First-principles data

Formula, Symmetry, Case, Method, Remark, Ionization energy [eV]
(100)-oriented AlB2PAs2 surface, Imm2, 8.8 Å thick film, HSE12s, -, 5.88
(11-20)-oriented Ga4BAs3Sb2 surface, R3m, 8.0 Å thick film, HISS, -, 5.31
(010)-oriented Mg2Ta2O7 surface, P-1, 10.3 Å thick film, DFT (PBEsol), -, 6.71
Hf3PtS8, -, "neutral S vacancy (site 1 of 4) in a sheet, 36-atom cell", HISS, -, 6.68
RuSe2, C2/m, "2D sheet, 2L", rMS-RPBEl, -, 4.94
(010)-oriented Pb3CdSSe3 surface, Cm, 4.2 Å thick film, DFT (PBEsol), -, 4.94
(100)-oriented AgCuS surface, Pnma, 11.9 Å thick film, r2SCAN+D3(BJ)-ATM, -, 3.39
InGaSSe, P3m1, "2D sheet, 4L", PBEsol+D3(BJ), doubtful, 5.47
(11-20)-oriented SrHgSn surface, P63mc, 4.9 Å thick film, DFT (PBEsol), -, 3.22
(001)-oriented CdHfF6 surface, Fm-3m, 12.6 Å thick film, rev-vdW-DF2, -, 9.80
(100)-oriented Ba2MgP2 surface, Cmc21, 8.9 Å thick film, HISS, -, 3.61
(010)-oriented ordered Ga0.5Al0.5N surface, Pna21, 15.7 Å thick film, HSE06 hybrid DFT, -, 6.61
ordered InTe0.5S0.5, -, "Se replacing S (Se_S) in a sheet, on 1 of 9 sublattice sites", r2SCAN meta-GGA, doubtful, 5.95
(001)-oriented CdGeO3 surface, C2/c, 10.5 Å thick film, HSE06 hybrid DFT, -, 7.45
(11-20)-oriented YTlSeTe surface, P-6m2, 10.5 Å thick film, r2SCAN+rVV10, -, 4.57
(11-20)-oriented Ga3N2P surface, P3m1, 5.1 Å thick film, r2SCAN+D3(BJ)-ATM, -, 5.38